Computed values

## amorphous Si2N2O with 1.7 NH2, 3.4 OH and 3.4 NH per nm², reaction NH2* + H2S → SH* + NH3 (surface group's replacement), lateral cell size 1.18 nm²
r2SCAN+rVV10 results
remark: not checked against measurements; a higher saddle may lie on the way; its edge-sharing tetrahedra may be unusually reactive; one patch of a glass that a learned potential made
forward barrier from the adsorbed state: 0.47 eV
transition-state energy relative to the separated reactants: 0.05 eV

## AlN, Ge$_\text{Al}$-Vac$_\text{Al}$ associate, charge 0, spin 1, about C1 symmetry, nucleus: N with 3 Al at 1.87 to 1.88 Å, with the most spin
hybrid DFT (HSE06) results
isotropic part of the nitrogen-14 hyperfine tensor: 15.0 MHz
dipolar hyperfine coupling T of ¹⁴N (A∥ = A$_{iso}$ + 2T): 18.3 MHz
¹⁴N nuclear quadrupole coupling constant: 5.35 MHz
asymmetry of the EFG tensor: 0.04
net unpaired spin inside the atomic Voronoi polyhedron: 0.809 electrons
s-orbital spin population in the atom's PAW sphere: 0.021 electrons

## amorphous Ga-Zn-O with Ga:Zn = 1:5, O atom (bonded to 4 Zn at 1.92 to 2.01 Å), defect-free quenched configuration #3
DFT (r2SCAN) results
remark: such values missed their lab check; a learned potential made the glass
nuclear quadrupole coupling constant C_Q of ¹⁷O: 2.35 MHz
asymmetry η$_Q$ of the quadrupole coupling tensor: 0.59

## reaction Rh(hfac)(CO)2* + O* → Rh(hfac)(CO)* + CO2* on Rh(100), hfac: hexafluoroacetylacetonate
rev-vdW-DF2 results
remark: this method puts whole depositions too far uphill
ΔE$_{rxn}$ (species adsorbed separately): 0.60 eV

## amorphous In-Ga-O with In:Ga = 1:5, Ga atom (bonded to 4 O; 3.33 Å from the defect) at an O vacancy holding one H (charge -1; as H on metal; the missing O was bonded to 4 Ga; nearest metals Ga at 1.4 Å, Ga at 1.8 Å, Ga at 2.3 Å, Ga at 2.5 Å and Ga at 3.3 Å)
LAK on r2SCAN geometries results
remark: such values missed their lab check; a learned potential made the glass; it may ionize in a larger cell; metals trap two of the electrons, and in HSE06 such forms are almost never as stable as charge +1
⁷¹Ga quadrupolar coupling constant C_Q: 25.5 MHz

## bare Si(111), with adatoms and rest atoms (2×2), surface Si atom (bonded to 4 Si; 2.0 Å below the adsorbate-free surface's top heavy atom; one of 2 alike) beside reacted BCl3 (split into BCl2 (on Si) and Cl (on Si)), coverage 0.65 per nm²
r2SCAN ΔSCF on r2SCAN+rVV10 geometries results
remark: its lab check passed, but had no case like this; the real surface's full reconstruction is left out; other products may be lower
Si 2p3/2 binding energy (referenced to the vacuum level of the adsorbate-free surface, calibrated to one measured line): 103.92 eV
Si 2p3/2 chemical shift referenced to the substrate's own Si 2p3/2 line: -0.16 eV
Si 2p3/2 BE shift from the substrate line (initial-state part only): -0.20 eV
final-state term of ΔE$_B$(Si 2p3/2) relative to the substrate peak: 0.04 eV

## baddeleyite (ZrO$_2$), Cl$_\text{O}$-Sc$_\text{Zr}$ associate, lowest-energy configuration for each charge state
hybrid DFT (HSE06) results
remark: not checked against measurements
relaxation volume in charge state +2 with the Fermi level at the valence band maximum: 6.8 Å^3
defect relaxation volume in charge state +2 at E$_F$ = E$_{CBM}$: 5.7 Å^3
formation energy shift per percent of tensile biaxial (001) strain, q = +2, at E$_F$ = E$_V$: -105 meV/%
∂E$_{form}$/∂ε for [100] uniaxial loading with free lateral relaxation, tensile strain positive, charge +2, Fermi energy at the VBM: -7 meV/%

## amorphous MgAl2O4, reaction Al-O + HF → Al-F + H-O of one molecule with one Al-O bond, lowest found in a search over such bonds
r2SCAN on r2SCAN+rVV10 geometries results
remark: barely checked against measurements; a learned potential made the glass; probably about 0.2 eV too low, to judge by coupled cluster on molecules; the search is unsure in glasses with a metal; the molecule may have easier ways to react; the attacked bond doesn't fully break; a higher saddle may lie on the way
energy of the transition state with respect to the separated reactants (free molecule and glass): -0.32 eV

## one N$_2$ molecule on free-standing monolayer 1H-MoS$_2$ with two S vacancies on opposite faces, placed as close as they can be, at the maximum of the minimum-energy path through the sheet
HSE06-D3(BJ) on r2SCAN+rVV10 geometries results
remark: the gas bonds to the opening on its way, and may stay there; the molecule can also react with the sheet
calculated zone-center energy gap in a periodic sheet of 79 atoms: 1.04 eV

## thermal ALD of Ir on Ir(211) using Ir(EtCp)(COD) and O$_2$, doses: 10 Pa for 2 s then 100 Pa for 10 s, with 5 s purges, cod: 1,5-cyclooctadiene
a mean-field microkinetic model on rev-vdW-DF2 (worse than guessing on published processes) results
remark: this model missed its lab check; every site acts as a step edge in the model; the precursor already loosens a ligand as it lands; the model has no sink for the precursor's carbon, so any that stays limits growth; no sign that the precursor is stable; crowding rests on a rough rule; rests on which adsorbates are assumed to crowd each other; the precursor may go on decomposing, so the real window may end far lower; the film may be impure; by-products leave only because the model's crowding weakens their binding; near this end, the outcome rests on a by-product's vapour pressure, which is very unsure; near this end, etching may be this functional's error
upper temperature limit of the ALD window (scanned from 50 to 400 °C): 350 °C

## tetragonal PbZr$_{0.5}$Ti$_{0.5}$O$_3$(001) thin film (space group P4mm) with chromium (001) top and bottom electrodes shorted together, 16 cation planes thick, ending in (Zr,Ti)O2 below and PbO above, ordered alloy, bcc Cr strained to fit the film, abrupt single-domain model
r2SCAN+rVV10 results
remark: not checked against measurements; sensitive to spin; carriers spilled into the film in r2SCAN+rVV10, so barriers and fields reflect a pinned band edge, not the interface; electrons in the film probably pin an interface's barrier
change in mean electron barrier of both interfaces on polarization reversal (P$_{up}$ − P$_{down}$): 0.40 eV

## gas-phase dissociative ionization e⁻ + CuF(hfac) → Cu(hfac) + F⁺ + 2 e⁻, hfac: hexafluoroacetylacetonato
PBE0-D3(BJ)//ωB97X-D3(BJ) results
remark: not checked against measurements; the double hybrid and the other functionals disagree
thermochemical reaction threshold ΔE(0 K): 21.15 eV

## V_O defect in the interface region of Al$_2$O$_3$ on Si(001), lower Si(001)/a-Al$_2$O$_3$ interface (interface 2), 5.3 Å into the a-Al$_2$O$_3$, site bonded to 3 Al
hybrid DFT (HSE06) results
remark: one site in one model; includes a wider rearrangement of the stack; not converged with the cell's size; a lower structure may be missing; this method missed its lab check
defect effective U parameter centered on charge state +1: -1.00 eV

## bare bixbyite In2O3(111), recoil ejection of O from the surface, outermost O held by 3 O-In bonds to the surface, knocked at 25° to the outward normal with a random open azimuth, 7.03 eV recoil, single trajectory, 1.78 nm² slab cell, 0 K
r2SCAN molecular dynamics results
restoring force on O at 7.05 fs: 3.64 eV/Å
restoring force on O at 14.23 fs: 4.25 eV/Å
restoring force on O at 25.15 fs: 1.80 eV/Å
restoring force on O at 38.99 fs: 0.97 eV/Å
restoring force on O at 58.45 fs: 0.29 eV/Å

## the gas-phase oxidative addition RhCl3 + Cl2 → RhCl5
transition-state theory with Eckart tunneling on CCSD(T)//ωB97X-D3(BJ) results
remark: the same calculation in ωB97M-V missed its lab check on rates; a ground state's spin is unsure; a large T1 diagnostic; part of the path wasn't followed, so the barrier may be higher; needs a change of spin, so may be far slower; another path, which needs no crossing of spins, may set the rate; may be far slower at low pressure; its basis overbinds saddles with such heavy atoms, so the barrier is probably too low
decadic logarithm of the infinite-pressure rate coefficient in cm³ s⁻¹ molecule⁻¹ for the triplet route at 100 °C: -18.7
decadic logarithm of the infinite-pressure rate coefficient in cm³ s⁻¹ molecule⁻¹ for the triplet route at 200 °C: -17.5
decadic logarithm of the infinite-pressure rate coefficient in cm³ s⁻¹ molecule⁻¹ for the triplet route at 300 °C: -16.7
decadic logarithm of the infinite-pressure rate coefficient in cm³ s⁻¹ molecule⁻¹ for the triplet route at 400 °C: -16.1

## rearranged form of amorphous Al2O3 with OH, then modified (added HF: 5.4 per nm²), recoil ejection of AlF2 from the surface, kick along the outward normal to the group AlF2 as a whole, which has 2 Al-O and 1 Al-F bonds to the surface and whose Al lies 1.29 Å below the highest atom, 1.11 nm² cell at 0 K
PBEsol on r2SCAN geometries results
remark: not checked against measurements; a learned potential made the glass
single-point removal energy of neutral AlF$_2$ with no geometry optimization: 9.16 eV